{"compound": "orthorhombic ordered ZnS0.6Se0.4", "space_group": "Imm2, orthorhombic", "system": "(010) surface, 9.7 Å thin film", "method": "LDA", "remark": "doubtful: it includes the strain energy of another functional's geometry", "surface energy [J/m2]": 0.73}